DFT results

Compound & Symmetry & Case & Functional & Remark & Result \\
\hline
La$_{5}$Lu$_{3}$Si$_{8}$O$_{28}$ & P1 & - & SG4 & - & mean electronic relative permittivity 3.590; long-wavelength refractive index (mean over directions) 1.895 \\
TiCuAl$_{6}$ & P4/mmm & - & LDA & - & density of states within about 0.4 eV of the Fermi level 0.513 states/eV per atom \\
YSc$_{6}$InN$_{8}$ & R3m & - & RS-DDH & - & computed widest gap near the Fermi level 0.980 eV; computed gap between filled and empty levels 0.980 eV \\
(110)-oriented La$_{2}$AuP$_{2}$O surface & C2/m & 4.0 Å thick film & r²SCAN & - & ionization energy 4.20 eV \\
WSnS$_{4}$ & Pmmn & sheet, 3-layer slab & r2SCAN+rVV10 & - & work function 6.08 eV \\
chalcopyrite CdSiAs2 & I-42d & Tl substituting for Cd, 1 in 8 & r²SCAN & - & substitution energy 1.33 eV \\
VSn2Se6 & R-3 & sheet, 2 layers & HSE06+D3(BJ) & not the ground state; doubtful & computed band gap 0.00 eV \\
Pd$_{2}$Ge & I4/mmm & neutral palladium vacancy, 24 atoms/cell & PBEsol & - & density of states within about 0.4 eV of the Fermi level 0.386 states/eV per atom \\
calcium sulfate (CaSO$_{4}$) & I4$_{1}$/a & calcium-site silver, sublattice concentration 1/8 & r²SCAN & - & net spin moment of the cell 1 μB; largest spin moment on one atom 0.361 μB \\
YInSe$_{3}$ & P3m1 & sheet, 2-layer slab & rSCAN & doubtful & work function 7.12 eV \\
SrLaO$_{4}$ & Cm & - & WC & - & density of states within about 0.2 eV of the Fermi level 1.136 states/eV per atom \\
Ge$_{4}$STe$_{3}$ & Cm & tellurium-site antimony (site 1 of 4), sublattice concentration 1/12 & HSE06 & doubtful: it includes the strain energy of another functional's geometry & substitution energy 0.73 eV \\
MnIr3Al2 & P-3m1 & - & SCAN+rVV10 & - & density of states within about 0.2 eV of the Fermi level 0.323 states/eV per atom; spin polarisation near the Fermi level 68.63 %; largest spin moment on one atom 3.712 μB \\
Ag4Sc4CdIn3Al4 & Immm & - & r2SCAN-L & - & density of states within about 0.4 eV of the Fermi level 0.575 states/eV per atom \\
B2 RhIn & - & indium-site lead, sublattice concentration 1/16 & PBEsol & - & density of states within about 0.4 eV of the Fermi level 0.551 states/eV per atom \\
Mg$_{2}$Ga & P6$_{3}$/mmc & magnesium-site indium, sublattice concentration 1/36 & r2SCAN+D3(BJ)-ATM & - & density of states within about 0.4 eV of the Fermi level 0.345 states/eV per atom \\
(001)-oriented Au$_{3}$In$_{2}$Bi$_{2}$ surface & C2/m & 5.7 Å thick film & r²SCAN & - & mean distance to the nearest neighbour 2.815 Å; distance between the film's outermost nuclei 4.003 Å; shortest distance between two atoms 2.794 Å \\
MnCoPt2Ni2 & P2/m & (001) surface, 6.3 Å film & HISS & - & net magnetic moment 1.48 μB/atom \\
HfV$_{2}$P & Cmcm & neutral vanadium vacancy, 24-atom host supercell, chemical potentials taken from the elemental phases & r2SCAN+SOC & doubtful: it includes the strain energy of another functional's geometry & formation energy 2.98 eV \\
zirconium tritelluride (ZrTe$_{3}$) & P2$_{1}$/m & sheet, 2-layer slab & LDA & doubtful & work function 5.00 eV \\
Fe$_{3}$Pt$_{4}$PdNi$_{4}$ & Pm & neutral iron vacancy (next to 5 Ni and 7 Pt), 24-atom host supercell, chemical potentials taken from the elemental phases & WC & doubtful: it includes the strain energy of another functional's geometry & formation energy 1.68 eV \\
YSc$_{2}$In$_{3}$N$_{6}$ & Pmmm & nitrogen-site oxygen (next to 2 In and 4 Sc), sublattice concentration 1/12 & PBEsol & - & computed gap between filled and empty levels 0.000 eV \\
MgZn$_{6}$Te$_{7}$ & R3m & neutral zinc vacancy (site 2 of 6), 42-atom host supercell, chemical potentials taken from the elemental phases & AM05 & doubtful: it includes the strain energy of another functional's geometry & formation energy 2.29 eV \\
BaMg$_{2}$PtSi & I4mm & neutral silicon self-interstitial, 25-atom host supercell, chemical potentials taken from the elemental phases & r2SCAN+SOC & doubtful: it includes the strain energy of another functional's geometry & formation energy 0.91 eV \\
(11-20)-oriented Co$_{2}$PdNi$_{4}$ surface & R-3m & 3.8 Å thick film & r²SCAN & - & mean distance to the nearest neighbour 2.349 Å; distance between the film's outermost nuclei 2.899 Å; shortest distance between two atoms 2.242 Å \\
silicon phosphide (SiP) & R-3m & sheet, 3-layer slab & vdW-DF2 & - & cleavage energy 0.35 J/m2 \\
TiSn$_{2}$Pt$_{2}$Se$_{10}$ & C2/m & sheet, 2-layer slab & rev-vdW-DF2 & - & electron affinity 5.43 eV \\
(100)-oriented Zr$_{2}$Ag$_{3}$ surface & P4/nmm & 7.0 Å thick film & HSE06 & - & work function 3.57 eV \\
(100)-oriented BaAg$_{4}$Sb$_{2}$ surface & P4$_{2}$/mnm & 4.2 Å thick film & r²SCAN & - & density of states within about 0.2 eV of the Fermi level 0.249 states/eV per atom \\
RhZn & Pm-3m & (110) surface, 10.5 Å film & HSE06 & doubtful: it includes the strain energy of another functional's geometry & surface energy 1.80 J/m2 \\
Fe2Al3Si & Fd-3m & Sb substituting for Fe, 1 in 8 & r²SCAN & - & lattice constant a 10.88 Å; mean distance from the doped site to its 12 nearest neighbours 2.715 Å; change in volume per atom 6.153 % \\
(100)-oriented Rh$_{2}$Pt surface & I4/mmm & 8.1 Å thick film & WC & - & work function 4.67 eV \\